{"formula": "orthorhombic CaScO(BO3)", "sg": "Pnma, #62", "case": "300 K", "xc": "r²SCAN", "frequency at which the normalised accumulated lattice thermal conductivity for 100 nm crystallites reaches 50% [cm-1]": 117, "frequency at which the normalised accumulated lattice thermal conductivity for 100 nm crystallites reaches 90% [cm-1]": 314}
{"formula": "hexagonal Zr5SiSb3", "sg": "P6_3/mcm, #193", "xc": "PBEsol with spin–orbit coupling", "EPC constant λ": 0.28, "relative contribution of the three lowest phonon branches to λ [%]": 8, "superconducting critical temperature Tc [K]": 0.00, "superconducting critical temperature Tc (anisotropic calculation) [K]": 0.00, "electronic specific heat coefficient γ including electron-phonon enhancement [mJ/(K² mol of formula units)]": 11, "N(EF) for both spins [per eV per atom]": 0.42}
{"formula": "Zn2Mn(PO4)2", "sg": "P21/c", "case": "at 300 K", "xc": "r2SCAN+U", "phonon frequency below which 50% of the heat is carried [cm-1]": 52, "phonon frequency below which 90% of the heat is carried [cm-1]": 173}
{"formula": "PbSnS3", "sg": "Pnma", "case": "at 600 K", "xc": "r2SCAN+rVV10", "intragranular κ_lat along the a axis (grain size 100 nm) [W/mK]": 0.48, "grain-interior phonon thermal conductivity parallel to b at 100 nm grain size [W/mK]": 1.4, "lattice thermal conductivity κL of an individual 100 nm crystallite along the c axis [W/mK]": 0.49}